First-principles data

At the r²SCAN+rVV10 with HSE06 band edges level, substitutional C on the Bi site in Bi4Au3La3 (space group No. 220) (in the growth that favours it most) shows a defect formation enthalpy with the Fermi energy at midgap of 3.88 eV.

At the r²SCAN+rVV10 with HSE06 band edges level, an O vacancy in TaOI2 (space group No. 12) (in equilibrium with the phases into which the crystal would decompose) shows a defect formation enthalpy with the Fermi energy at midgap of 1.96 eV.